r2SCAN meta-GGA run on amorphous In-Ga-O with In:Ga = 1:1, In atom (neighbours O at 2.09, 2.15, 2.17 and 2.24 Å; H at 1.90 Å; nearest metal In at 3.21 Å; 1.9 Å from the defect) at an O vacancy holding one H (charge -1; as H on metal; the missing O was bonded to 4 In; nearest metals In at 2.1 Å, In at 2.3 Å, In at 2.3 Å, In at 2.6 Å and Ga at 3.1 Å) (remark: such values missed their lab check, which had only other elements; a learned potential made the glass; it may ionize in a larger cell; metals trap two of the electrons, and in HSE06 such forms are almost never as stable as charge +1) finished: ¹¹⁵In nuclear quadrupole coupling constant (C_Q) = 339 MHz, asymmetry η_Q of the quadrupole coupling tensor = 0.26
r²SCAN with semicore states run on amorphous In-Zn-O with In:Zn = 1:1, In atom (bonded to 6 O at 2.10 to 2.26 Å), defect-free, melt-quenched sample 4 (remark: such values missed their lab check, which had only other elements; a learned potential made the glass) finished: ¹¹⁵In nuclear quadrupole coupling constant (C_Q) = 151 MHz
r²SCAN with semicore states run on amorphous InGaZnO4 of low density (5.24 g/cm³), In atom (bonded to 5 O at 2.07 to 2.35 Å), defect-free, quenched sample 3 (remark: such values missed their lab check, which had only other elements; a learned potential made the glass) finished: ¹¹⁵In nuclear quadrupole coupling constant (C_Q) = -219 MHz
HSE06 on r²SCAN geometries run on amorphous In-Ga-Zn oxide (In:Ga:Zn = 3:1:2), In atom (bonded to 5 O; to 6 O without the defect; 2.45 Å from the defect) at an O vacancy holding two H (charge +2; as one H on metal and a hydroxyl; the missing O was bonded to 2 In and 1 Ga; nearest metals Ga at 1.8 Å, In at 2.2 Å, In at 2.4 Å, Ga at 3.4 Å and Zn at 3.5 Å) (remark: such values missed their lab check, which had only other elements; a learned potential made the glass) finished: ¹¹⁵In nuclear quadrupole coupling constant (C_Q) = -221 MHz
HSE06 on r²SCAN geometries run on a-In–Ga–Zn–O with cation ratio In:Ga:Zn = 10:1:1, In atom (bonded to 6 O; 2.81 Å from the defect) at interstitial H (charge +1; as a hydroxyl; nearest metals In at 2.6 Å, In at 2.7 Å, In at 2.8 Å, Ga at 3.0 Å and In at 3.2 Å) (remark: such values missed their lab check, which had only other elements; a learned potential made the glass) finished: ¹¹⁵In nuclear quadrupole coupling constant (C_Q) = -142 MHz
r2SCAN meta-GGA run on amorphous In-Ga-Zn oxide (In:Ga:Zn = 4:1:1), In atom (neighbours O at 2.08, 2.12, 2.18, 2.20, 2.23 and 2.37 Å; nearest metal Zn at 3.15 Å; 2.9 Å from the defect) at interstitial H (charge +1; as a hydroxyl; nearest metals In at 2.4 Å, In at 2.8 Å, In at 2.8 Å, In at 2.9 Å and Ga at 3.0 Å) (remark: such values missed their lab check, which had only other elements; a learned potential made the glass) finished: ¹¹⁵In nuclear quadrupole coupling constant (C_Q) = -221 MHz, asymmetry η_Q of the quadrupole coupling tensor = 0.78
r²SCAN with semicore states run on In2O3 (amorphous), In atom (bonded to 5 O at 2.08 to 2.44 Å), defect-free, melt-quenched sample 3 (remark: such values missed their lab check, which had only other elements; a learned potential made the glass) finished: ¹¹⁵In nuclear quadrupole coupling constant (C_Q) = -180 MHz
r2SCAN meta-GGA run on amorphous In-Ga-Zn oxide (In:Ga:Zn = 1:1:2), In atom (bonded to 6 O; 3.99 Å from the defect) at an O vacancy holding two H (charge +2; as one H on metal and a hydroxyl; the missing O was bonded to 2 In and 2 Zn; nearest metals Zn at 1.8 Å, In at 2.1 Å, In at 2.4 Å, Zn at 3.0 Å and Ga at 3.4 Å) (remark: such values missed their lab check, which had only other elements; a learned potential made the glass) finished: ¹¹⁵In nuclear quadrupole coupling constant (C_Q) = 312 MHz, asymmetry η_Q of the quadrupole coupling tensor = 0.41
r2SCAN meta-GGA run on a-In–Ga–Zn–O with cation ratio In:Ga:Zn = 4:2:3, In atom (bonded to 5 O and 1 H; to 5 O without the defect; 1.95 Å from the defect) at interstitial H (charge -1; as H on metal; nearest metals Zn at 1.7 Å, In at 2.0 Å, Ga at 2.5 Å, Zn at 3.0 Å and In at 3.1 Å) (remark: such values missed their lab check, which had only other elements; a learned potential made the glass; usually not the lowest form at this charge; includes a lasting rearrangement of the glass) finished: ¹¹⁵In nuclear quadrupole coupling constant (C_Q) = 280 MHz, asymmetry η_Q of the quadrupole coupling tensor = 0.52
LAK on r²SCAN geometries run on amorphous In-Ga-O with In:Ga = 1:2, In atom (bonded to 5 O; 3.84 Å from the defect) at an O vacancy (charge 0; the missing O was bonded to 1 In and 2 Ga; nearest metals Ga at 1.4 Å, Ga at 2.0 Å, In at 2.1 Å, Ga at 3.4 Å and Ga at 3.4 Å) (remark: such values missed their lab check, which had only other elements; a learned potential made the glass) finished: ¹¹⁵In nuclear quadrupole coupling constant (C_Q) = -304 MHz
r2SCAN meta-GGA run on a-In–Ga–Zn–O with cation ratio In:Ga:Zn = 1:3:2, In atom (bonded to 5 O; 1.98 Å from the defect) at an O vacancy (charge +2; the missing O was bonded to 2 In and 2 Zn; nearest metals In at 2.0 Å, In at 2.2 Å, Zn at 2.7 Å, Zn at 3.2 Å and Zn at 3.7 Å) (remark: such values missed their lab check, which had only other elements; a learned potential made the glass) finished: ¹¹⁵In nuclear quadrupole coupling constant (C_Q) = -158 MHz, asymmetry η_Q of the quadrupole coupling tensor = 0.69
LAK on r²SCAN geometries run on a-In–Ga–Zn–O with cation ratio In:Ga:Zn = 2:1:1, In atom (bonded to 6 O; 3.77 Å from the defect) at an O vacancy holding one H (charge +1; as H on metal; the missing O was bonded to 2 In and 1 Ga; nearest metals In at 2.1 Å, In at 2.1 Å, Ga at 2.8 Å, Zn at 3.7 Å and Ga at 3.9 Å) (remark: such values missed their lab check, which had only other elements; a learned potential made the glass; includes a lasting rearrangement of the glass) finished: ¹¹⁵In nuclear quadrupole coupling constant (C_Q) = 151 MHz
r2SCAN meta-GGA run on amorphous In-Zn-O with In:Zn = 5:1, In atom (with a share of the trapped electrons; neighbours O at 2.10, 2.19, 2.32, 2.34 and 2.47 Å; nearest metal In at 2.84 Å; 2.22 Å from the defect) at an O vacancy (charge 0; the missing O was bonded to 4 In; nearest metals In at 2.1 Å, In at 2.2 Å, In at 2.6 Å, In at 2.7 Å and Zn at 3.3 Å) (remark: such values missed their lab check, which had only other elements; a learned potential made the glass; the structure isn't a minimum in HSE06) finished: ¹¹⁵In nuclear quadrupole coupling constant (C_Q) = -256 MHz, asymmetry η_Q of the quadrupole coupling tensor = 0.86
HSE06 on r²SCAN geometries run on a-In–Ga–Zn–O with cation ratio In:Ga:Zn = 3:2:1, In atom (with a share of the trapped electrons; neighbours O at 2.13, 2.23, 2.26 and 2.34 Å; nearest metal In at 2.85 Å; 2.78 Å from the defect) at interstitial H (charge -1; as a hydroxyl; nearest metals Zn at 2.6 Å, Ga at 2.6 Å, In at 2.8 Å, Ga at 2.9 Å and Zn at 3.3 Å) (remark: such values missed their lab check, which had only other elements; a learned potential made the glass; metals trap two of the electrons, and in HSE06 such forms are almost never as stable as charge +1; includes a lasting rearrangement of the glass) finished: ¹¹⁵In nuclear quadrupole coupling constant (C_Q) = -284 MHz, asymmetry η_Q of the quadrupole coupling tensor = 0.07
LAK on r²SCAN geometries run on amorphous In-Ga-Zn oxide (In:Ga:Zn = 3:1:1), In atom (bonded to 6 O at 2.08 to 2.32 Å), defect-free, quenched sample 4 (remark: such values missed their lab check, which had only other elements; a learned potential made the glass) finished: ¹¹⁵In nuclear quadrupole coupling constant (C_Q) = 178 MHz
LAK on r²SCAN geometries run on amorphous In-Ga-O with In:Ga = 3:1, In atom (bonded to 5 O at 2.02 to 2.31 Å), defect-free, melt-quenched sample 1 (remark: such values missed their lab check, which had only other elements; a learned potential made the glass) finished: ¹¹⁵In nuclear quadrupole coupling constant (C_Q) = 178 MHz